Simulation summary

RPBE-D3//r2SCAN+rVV10 predicts that SiMe2(NMe2)2 adsorbed on Si0.5Ge0.5(100), with OH on each dimer's Si and H on its Ge, on alternate sides of the row (intact molecule, surface coverage 0.82 nm^-2) (remark: not checked against measurements; one random arrangement of the alloy) has an adsorption energy (negative if bound) of -0.88 eV. rev-vdW-DF2 predicts that CHC adsorbed on Ir(111) precovered with 3.9 O per nm² (1.03 nm² cell) (remark: this method missed its lab check on clean surfaces) has a formation energy referenced to gas-phase CH$_{4}$ and H$_{2}$ of 2.87 eV and a shift in adsorption energy vs. the clean surface (positive if weaker) of 0.36 eV. rev-vdW-DF2 predicts that a 6-atom Rh cluster on β-Si3N4(10-10) with 4.5 NH2 and 4.5 NH per nm² (lowest form found, unreacted with the surface) (remark: the same calculation in r2SCAN+rVV10 missed its lab check; an atom lies within the surface) has an E$_{b}$/n relative to isolated adatoms (positive = attractive) of 1.65 eV, an energy per atom relative to the bulk metal of 2.12 eV, an E$_{bind}$ per atom, free-atom reference (positive = stable) of 3.99 eV, a binding energy relative to separate adsorbed clusters of 4 and 2 atoms (positive if bound) of 3.23 eV and a binding energy relative to separate adsorbed clusters of 3 and 3 atoms (positive if bound) of 4.19 eV. DFT (r2SCAN) predicts that interstitial C in Mo5Si3 [I4/mcm] (remark: not checked against measurements) has a relative formation energy of C (most stable site = 0) under extreme Mo-rich conditions, at which a native defect forms at no energy cost of 0.85 eV, a relative formation energy of C (most stable site = 0) under extreme Si-rich conditions, at which a native defect forms at no energy cost of 0.01 eV and an E$_{f}$ − E$_{f}$,min for C sites at mid-range chemical potentials of 0.00 eV. harmonic transition-state theory on RPBE//rev-vdW-DF2 gives the reaction Ni(tmeda)* → Ni* + tmeda* on Si-terminated NiSi2(111) (tmeda: tetramethylethylenediamine) a log10 of the forward rate coefficient in s⁻¹ at 200 °C of 9.1, a log10 of the forward rate coefficient in s⁻¹ at 300 °C of 9.7, a log10 of the forward rate coefficient in s⁻¹ at 400 °C of 10.2 and a common logarithm of the rate constant of the back reaction in s⁻¹ per site, at 300 °C and unit coverages of 12.1. RPBE ΔSCF on r2SCAN+rVV10 geometries gives a Br atom (bonded to 3 Ru of the surface) of adsorbed atomic Br on Ru(0001), with a full layer of H in fcc hollows (coverage 0.99 per nm²) (remark: not checked against measurements; a bond of the surface opens) a Br 3d5/2 binding energy shift relative to Br bonded to H in gas-phase HBr (work function of the adsorbate-free surface added) of -3.47 eV. HISS predicts that a C dangling bond (backed by three Si) near the interface of nitrided SiO2 on 4H-SiC(11-20) (0.8 Å into the 4H-SiC from interface 2, Fermi level at the VBM of 4H-SiC, against H2 molecules) (remark: one site in one model; not checked against measurements) has a defect formation energy at charge +1, measured from the H-passivated configuration of the site of 2.52 eV, a defect formation energy at charge 0, measured from the H-passivated configuration of the site of 2.21 eV and a defect formation energy at charge -1, measured from the H-passivated configuration of the site of 4.40 eV. r2SCAN-D4//ωB97X-D3(BJ) gives the gas-phase dissociative electron attachment e⁻ + SnHMe2 → SnMe2 + H⁻ (remark: not checked against measurements) a thermochemical threshold at 0 K of 1.36 eV. CCSD(T)//ωB97X-D3(BJ) predicts that the dissociation of C$_{2}$H$_{5}$Br into C$_{2}$H$_{5}$ and Br in the gas phase (parent molecule: bromoethane) (remark: not checked against measurements) has a BDE at 0 K of 2.94 eV. optB88-vdW//PBE0-D3(BJ) predicts that the gas-phase reaction Zr2Cl8 → 2 ZrCl4 (remark: not checked against measurements) has an enthalpy change of dissociation at 298 K of 33.1 kJ/mol. harmonic transition-state theory on RPBE//rev-vdW-DF2 predicts that the CH$_{3}$CH* + O* → CH$_{2}$CH* + OH* step on the (321) surface of Mo has a log10 of the forward reaction rate per site in s⁻¹ at unit coverages and 200 °C of 1.5, a log10 of the forward reaction rate per site in s⁻¹ at unit coverages and 300 °C of 3.4, a log10 of the forward reaction rate per site in s⁻¹ at unit coverages and 400 °C of 4.8 and a common logarithm of the rate constant of the back reaction in s⁻¹ per site, at 300 °C and unit coverages of 4.0. scalar-relativistic r2SCAN predicts that a free pair of neutral carbon and tellurium atoms (for the lowest-energy unrestricted determinant found) has a total spin squared ⟨S²⟩ at an interatomic distance of 1.6 Å of 0.00 and a total spin squared ⟨S²⟩ at an interatomic distance of 1.8 Å of 0.00.